Within r2SCAN+U, tetragonal Nd$_{2}$NiO$_{4}$ (I4/mmm) is found to have a highest spin magnetic moment μ$_{spin}$ in any atom-centred sphere with 4f moments left out of 1.58 Bohr magnetons.
K2CdP2O6 (C2/m) was studied in r2SCAN shifted to the HSE06 gap, where its static refractive index n(0) equals 1.69, its ε$_{∞}$ equals 2.85, its n at 589 nm equals 1.71, its long-wavelength birefringence equals 0.015, its birefringence at 589 nm equals 0.021 and its Abbe no. equals 51.
triclinic Ba$_{4}$UPu$_{3}$O$_{12}$ (P-1) was studied in r2SCAN+U, where its calculated band gap equals 0.59 eV.
HfZrPt6 (P63/mmc) was studied in r2SCAN meta-GGA, where its enthalpy of formation equals -1.13 eV/atom.
Within r2SCAN+rVV10, tetragonal Cu$_{2}$CrTe$_{4}$ (I-42m) is found to have an enthalpy of formation of -0.03 eV/atom.
Within r2SCAN+rVV10, cubic TlAg$_{3}$ZrTe$_{4}$ (P-43m) is found to have a hull distance of 115 meV/atom, a cohesive energy (E$_{coh}$) of 3.46 eV/atom, a density ρ of 6.05 g cm⁻³ and a ΔE$_{f}$ with SOC of -0.341 eV/atom.
monoclinic UIn2Br4F2 (No. 12) was studied in r2SCAN+rVV10, where its occupation n_5s per In atom equals 1.9, its indium 5s band centre (filled states only, valence band top at zero) equals -2.84 eV, its occupation n_5p per In atom equals 0.6, its indium 5p band centre (filled states only, valence band top at zero) equals -3.36 eV, its occupation n_6d per U atom equals 1.5 and its uranium 6d band centre (filled states only, valence band top at zero) equals -4.58 eV.
hexagonal Y$_{3}$Mg$_{3}$IrCuAg (P-6) was studied in r2SCAN meta-GGA, where its real part of the relative permittivity at 633 nm equals -8.0 and its imaginary part of the dielectric function at 633 nm equals 17.
orthorhombic PdIn$_{3}$ (Pnma) was studied in r2SCAN meta-GGA, where its EFG V$_{zz}$ (Pd) equals 0.39 ×10²¹ V/m², its EFG asymmetry (Pd) equals 0.19, its magnitude of e²qQ/h at the Pd site equals 6.17 MHz and its frequency of the uppermost Pd NQR line equals 1.84 MHz.
Within r2SCAN meta-GGA, trigonal MgAlIO$_{6}$ (P-31c) is found to have a VB1–VB2 splitting of 0.00 eV.
monoclinic C$_{12}$H$_{11}$ClN$_{2}$O (P2$_{1}$) was studied in r2SCAN+rVV10, where its occupation n_2p per N atom equals 3.3, its nitrogen 2p band centre (filled states only, valence band top at zero) equals -4.81 eV, its occupation n_3p per Cl atom equals 5.1 and its chlorine 3p band centre (filled states only, valence band top at zero) equals -2.91 eV.
Within r2SCAN+U, monoclinic Ca$_{2}$MnZrO$_{6}$ (P2$_{1}$/c) is found to have an average Bader volume of Ca of 11.5 Å3, an average Bader volume of Mn of 6.6 Å3, an average Bader volume of Zr of 9.8 Å3 and an average Bader volume of O of 12.8 Å3.